First-principles data

With hybrid DFT (HSE06), we obtain for VPtGa intermetallic (P-62m, #189) a calculated band-gap energy of 0.00 eV. With hybrid DFT (HSE06), we obtain for YSc3In2N6 (P3m1) (+4.5% biaxial strain in the (10-10) plane, other dimensions held) a calculated band-gap energy of 1.43 eV.